[DFT-PBEsol] MgRhZr2 (P4mm, no. 99), under 1.5 GPa: density of states within about 0.2 eV of the Fermi energy = 0.485 states/eV per atom, average vF = 4.073 10⁵ m/s
[DFT (r2SCAN)] MoNbNi (Ima2, no. 46): density of states within about 0.2 eV of the Fermi energy = 0.869 states/eV per atom, isotropically averaged Drude plasma energy = 3.512 eV, directionally averaged resistivity–mean free path product = 12.14 10⁻¹⁶ Ω m²
[r2SCAN+SOC] Ag4Pt2GaGe (P-6m2), on the lattice of Mg4Pt2GaGe: density of states within about 0.2 eV of the Fermi energy = 0.413 states/eV per atom
[SCAN] CaLa2Mg (P4mm, no. 99): density of states within about 0.2 eV of the Fermi energy = 1.151 states/eV per atom, average vF = 3.017 10⁵ m/s
[WC] CuNiPtSc (Pmmm, no. 47): density of states within about 0.2 eV of the Fermi energy = 0.245 states/eV per atom, average vF = 3.692 10⁵ m/s
[vdW-DF3-opt1] Ge3Pb4Sn (R3m, no. 160): density of states within about 0.2 eV of the Fermi energy = 0.197 states/eV per atom
[optB88-vdW] RuTi2 (I4/mmm, no. 139): density of states within about 0.2 eV of the Fermi energy = 0.982 states/eV per atom, average vF = 3.150 10⁵ m/s
[DFT (r2SCAN)] CoMn2Ni3Sc2 (Fmmm, no. 69): density of states within about 0.2 eV of the Fermi energy = 0.385 states/eV per atom, spin polarization around the Fermi energy = -31.54 %, largest single-site spin moment (m_max) = 3.851 μ_B
[DFT (LDA)] L12 TiAl3 (Pm-3m): density of states within about 0.2 eV of the Fermi energy = 0.582 states/eV per atom, average vF = 5.132 10⁵ m/s
[WC] Co3CuTa2 (R-3m, no. 166): density of states within about 0.2 eV of the Fermi energy = 1.058 states/eV per atom
[DFT-PBEsol] iron monosilicide (P63/mmc, no. 194): density of states within about 0.2 eV of the Fermi energy = 1.082 states/eV per atom, average vF = 2.675 10⁵ m/s, spin polarization around the Fermi energy = -50.18 %, largest single-site spin moment (m_max) = 1.381 μ_B, energy relative to the CsCl-type phase = 856.0 meV per atom
[MS1] AlBi3In2 (Cm, no. 8): density of states within about 0.2 eV of the Fermi energy = 0.404 states/eV per atom
[TPSS] iridium (I4/mmm, no. 139): density of states within about 0.2 eV of the Fermi energy = 1.172 states/eV per atom, average vF = 6.640 10⁵ m/s
[r2SCAN-L] IrV (I41/amd, no. 141), in the TaIr lattice: density of states within about 0.2 eV of the Fermi energy = 1.133 states/eV per atom, average vF = 2.655 10⁵ m/s
[DFT (LDA)] SrTiNiAs2 (I-4m2): density of states within about 0.2 eV of the Fermi energy = 0.234 states/eV per atom
[HSE12] YSc2InN (P4/mmm), -0.75% uniaxial strain along [110]: density of states within about 0.2 eV of the Fermi energy = 0.374 states/eV per atom, strain energy per atom = 0.780 meV per atom, uniaxial stress (tension positive) = -1.790 GPa